Crystal & Space group & System & Functional & Lattice constant a_avg expressed for the parent unit cell [Å] \\
\hline
tungsten & Im-3m, #229 & ordered alloy with germanium at a site fraction x = 1/16 on the tungsten sublattice, W₁₅Ge cell in Pm-3m, no net charge & RPBE & 3.190 \\